Calculated properties

DFT (PBEsol) gives zincblende Al₀.₆₇Sc₀.₃₃N with 4.17% Y cation substitution (relaxed lattice parameters and positions (zero stress), one Al₃₀Sc₁₆Y₂N₄₈ SQS, no configurational averaging) (remark: not checked against measurements) an E − Ewz of 118.8 meV per formula unit.

transition-state theory on rev-vdW-DF2//r2SCAN+rVV10 gives the reaction O-[C3H9Si]* + MoO2Cl2 → O-MoOCl2(O[C3H9Si])* at a full inhibitor layer of chlorotrimethylsilane (bound by SiMe3Cl + H* → SiC3H9* + HCl; 2.7 per nm²) on amorphous Al2O3 with 7.2 OH per nm² (1.11 nm² cell, gas at 10 Pa) (remark: not checked against measurements; one patch of a glass that a learned potential made; the slab has a lower form; with estimated vibrations) a common logarithm of the forward reaction rate coefficient (per second, from the adsorbed state) at 400 °C of 2.2.

r2SCAN meta-GGA gives polar orthorhombic HfO₂ (space group 29) with a cation-site Ce fraction of 6.25% ((111) film, +2% biaxial strain, Hf₃₀Ce₂O₆₄ SQS cell, homogeneous polarization switching via Pbcm with O crossing the cation planes) (remark: not checked against measurements) a polarization switching barrier of 189.0 meV per formula unit, an energy difference between the reversed and initial states at fixed dopant positions of -6.3 meV per formula unit and a spontaneous polarization Ps (half the switched charge along c) of 74.6 μC/cm2.

ωB97M-V//ωB97X-D3(BJ) predicts that Zn(C₂H₅)₂ + CH₃CH(CH₃)OH → Zn(CH₃CH(CH₃)O)(C₂H₅) + C₂H₆ (protonolysis, gas phase) (remark: this method missed its lab check on activation energies) has a ΔH‡ (298 K, singlet path, vs. separated reactants) of 57.3 kJ mol⁻¹.

r2SCAN with HSE06 band edges predicts that Mo on the In site (Mo_{In}) in bixbyite In₂O₃ (substitutional on Wyckoff letter d (multiplicity 24), surrounded by 6 oxygen atoms averaging 2.19 Å away) (remark: a lower state may be missing) has a zero-phonon line energy E_ZPL for capture of a hole by the defect with charge +2 of 1.79 eV, a Franck–Condon relaxation energy on hole trapping by the +2 charge state of 0.77 eV, an avg. phonon energy (h⁺ capture at q = +2) of 71 meV, a lower-bound Huang-Rhys factor for capture of a hole by the defect with charge +2 of 10.8, a classical barrier for nonradiative hole capture in charge state +2 of 0.33 eV and a spectral width of the emission at T = 300 K (h⁺ capture, initial q = +2) of 0.59 eV.

HSE06 on r2SCAN geometries predicts that an In atom (bonded to 6 O at 2.09 to 2.23 Å) in amorphous InGaZnO4 (defect-free, quenched sample 6) (remark: such values missed their lab check, which had only other elements; a learned potential made the glass) has a ¹¹⁵In quadrupole coupling C_Q (eQV_zz/h) of 146 MHz.

r2SCAN ΔSCF on r2SCAN+rVV10 geometries gives a C atom (bonded to H, N and C; one of 2 alike) of intact adsorbed pyridine on bare CoSi2(111), ending in a Si-Co-Si trilayer (coverage 0.91 per nm²) (remark: its lab check passed, but had no case like this) a BE(C 1s) relative to the Fermi edge with single-line experimental calibration of 285.18 eV.

RPBE//r2SCAN+rVV10 gives the reaction Cl* + H* → HCl(g) (recombinative desorption) at neighbouring atoms of two dimers in one row (Ge-Cl and Ge-H) on Ge-terminated Si(001)-(2×1), clean apart from the reaction site, with Ge as the top atomic layer (2.36 nm² simulation cell) (remark: not checked against measurements) a reaction energy ΔEr to the isolated products of 1.14 eV, an energy of reaction to the adsorbed products (desorption not included) of 1.12 eV and a desorption energy of the gas-phase product of 0.02 eV.

LDA + Landauer transport predicts that the MnP-type NiSi(010) / 4 atomic planes of hcp Ti(0001) / bcc W(110) junction (layers given from bottom to top, coincidence supercell of 3:12:13 surface cells, strain ≤ 2.9%, close-packed directions rotated by 13° then 0° from one crystal to the next) (remark: the same calculation in r2SCAN missed its lab check on sharp joins of pure metals; an idealized interface; its magnetic state is unsure) has a spin-up specific resistance of 8.28 fΩ m² and a RA of the spin-down channel alone of 8.28 fΩ m².

DD-r2SCAN predicts that interstitial Ir in wurtzite GaN in P63mc (net spin 0 μB at charge +1 and 1 μB at charge 0) (remark: a lower electronic state was found; such barriers missed their lab check, and real ones can be far lower) has a non-radiative hole-capture barrier by Marcus theory, starting from charge state 0 of 0.39 eV.

transition-state theory on rev-vdW-DF2//r2SCAN+rVV10 predicts that pentanenitrile adsorbed on methylated a-SiO₂ (SiOCH model) with 2.8 Si-CH₃ and 1.4 OH per nm² (10 Pa gas pressure, 1.45 nm² cell) (remark: not checked against measurements; one patch of a glass that a learned potential made; the slab may have a lower form) has a log10(equilibrium coverage) of the molecularly adsorbed species at 250 °C, as a fraction of sites and with reactions neglected of -6.0.

r2SCAN-D4/SMD//B3LYP-D4 predicts that the GeH(GeH₃)(SiH₃)-GeH₃/H2O etch reaction (SiGe cluster model, Ge-Ge bond breaking, aqueous) (3 additional explicit water molecules, pure water, direct pathway without an adduct, not the lowest path found) (remark: this method missed its lab check; rough, as a constrained structure stands in for a saddle; ωB97M-V's barriers for Ge and SiGe are far above those from measured etch rates) has a ΔG‡ at 25 °C (maximum rise in G from the reactants or any prior minimum) of 171.8 kJ mol⁻¹.

r2SCAN-D4//ωB97X-D3(BJ) gives the unimolecular decomposition of Ta(O)H(g) to TaO(g) and H(g) (remark: not checked against measurements; a ground state's spin is unsure) a dissociation energy at 0 K of 2.75 eV.

TASK on r2SCAN geometries predicts that hydrogen-doped In₂O₃ (Ia-3) containing 9.5×10²⁰ cm⁻³ of substitutional H_O (2.08% of that sublattice) (periodic charge-neutral doping, pristine r2SCAN lattice constants, SOC not included) (remark: not checked against measurements) has an rms electron–impurity matrix element times supercell volume at momentum transfer 0.62 Å⁻¹, 1.21 eV from the band edge of 160 eV Å³.

RPBE gives an isolated Au adatom on Ru(0001) (remark: the same calculation in r2SCAN+rVV10 missed its lab check on barriers) a minimum activation energy for surface diffusion by hopping of 0.089 eV.

r2SCAN+rVV10 predicts that one Sb atom on suspended graphene with a hexa-vacancy comprising one hexagonal ring (relaxed adsorption geometry) has an electrons lost by Sb according to Bader charge analysis of 0.89 e, a Hirshfeld atomic spin moment, Sb of 0.51 Bohr magnetons, a net spin moment of 1 Bohr magnetons and a r_min(Sb–C) of 2.13 angstrom.

r2SCAN-D4//ωB97X-D3(BJ) predicts that the reactant complex of the gas-phase abstraction Si(CH3)3(N(CH3)2) + OH → Si(CH2)(CH3)2(N(CH3)2) + H2O (2S+1 = 2) (remark: not checked against measurements) has a relative enthalpy at 298 K (vs. separated reactants) of -57.3 kJ mol⁻¹.

ωB97M-V/C-PCM//B3LYP-D4 predicts that the attack of aqueous HF₂⁻ on SiGe beneath its native oxide (modeled by the Si(OSiH₃)(GeH₃)₂-GeH₃ cluster) with rupture of the Si–Ge bond (associative pathway, 3 additional explicit waters, etchant concentration 1 mol/L) (remark: this method missed its lab check) has a Gibbs free energy of the reactant complex relative to the separated reactants at 25 °C of 44.3 kJ mol⁻¹, a Gibbs energy change at 25 °C on going from the separated reactants to transition state 1 (Si-F formation accompanied by 2 H transfers) of 51.8 kJ mol⁻¹, a Gibbs free energy of the first intermediate (adduct) relative to the separated reactants at 25 °C of 38.4 kJ mol⁻¹, a Gibbs free energy of the second intermediate (bond cleaved, new group on the central atom) relative to the separated reactants at 25 °C of 49.5 kJ mol⁻¹, a ΔG(25 °C) for separated reactants → TS3 (H transfer accompanying Si–F formation) of 58.3 kJ mol⁻¹ and an INT3 free energy at 25 °C referenced to infinitely separated reactants (after bond scission, with a new group on the reaction center) of 52.4 kJ mol⁻¹.

r2SCAN+rVV10 gives hafnium-alloyed rutile TiO₂ containing 1 Hf in place of Ti per 8 formula units (fully strained epitaxial (110) film on MoO₂, monoclinic Cm phase, ideal rutile axes, a ≤ b) (remark: this method missed its lab check; for one orientation of the dopants; the cell is polar, so this may be a frozen ferroelectric's response; r2SCAN+rVV10 missed a lab check of how strain shifts anatase's soft mode; undoped rutile TiO2 comes out much too soft) a soft-mode wavenumber along a of 181 cm⁻¹, a frequency of the soft mode polarized along b of 181 cm⁻¹, a soft-mode wavenumber along c of 132 cm⁻¹, a proportion of the ionic dielectric response along a arising from the soft phonon of 0.58, a soft-mode fraction of the ionic dielectric constant along b of 0.58 and a ratio of the soft-mode dielectric strength to the ionic permittivity along c of 0.14.

ωB97X-D3(BJ) gives gaseous AuMe (name: methylgold) a distance between Au and C of 2.017 angstrom.

scalar-relativistic r2SCAN predicts that the phosphorus–argon neutral-atom pair in isolation (lowest-lying state found, measured from the free-atom dissociation limit) (remark: not checked against measurements) has a pair interaction energy at an interatomic distance of 2.8 Å of 0.333 eV, a pair interaction energy at an interatomic distance of 3 Å of 0.168 eV, a pair interaction energy at an interatomic distance of 3.25 Å of 0.064 eV and a pair interaction energy at an interatomic distance of 3.5 Å of 0.019 eV.

r2SCAN+rVV10 gives the reaction C4H9S* → C4H8 + SH* at a full inhibitor layer of butanethiol (bound by BuSH → C4H9S* + ½ H2; 6.1 per nm²) on bare Co(0001) (1.47 nm² cell) (remark: this method missed its lab check on layers' densities and losses; a higher saddle may lie on the way) an activation barrier of 2.20 eV.

RPBE//rev-vdW-DF2 gives cyclo[CH2CH2CHCHCH] adsorbed on Al-terminated γ-TiAl(110) (remark: the same calculation in rev-vdW-DF2 missed its lab check) an E_form using CH₄ gas and H₂ gas as references of 6.09 eV.

r2SCAN+rVV10 predicts that gallium-doped Hf₀.₅Zr₀.₅O₂ in the polar Pca2_1 phase, Ga on 6.25% of cation sites with compensating V_O on 1.56% of O sites (relaxed lattice parameters and positions (zero stress), one Hf₁₅Zr₁₅Ga₂O₆₃ SQS, no configurational averaging) (remark: not checked against measurements) has an isotropic aggregate bulk modulus, (KV + KR)/2 of 206 GPa and a shear modulus (Voigt–Reuss–Hill average) of 97 GPa.